Calculated properties

α-cristobalite SiO2(101) with 4.9 single silanols per nm², band of the Si-O stretch of OH bonded to Hf and Si (one mode per cell) at the reacting site before the step O-Hf(OMe)3* + H2O → O-Hf(OH)(OMe)2* + MeOH (earlier: Hf(OMe)4 monomer binds at O-H and loses OMe as MeOH), 1.6 nm² cell; r2SCAN+rVV10 (remark: not checked against measurements); IIR per cell (E ⊥ surface) 73 km/mol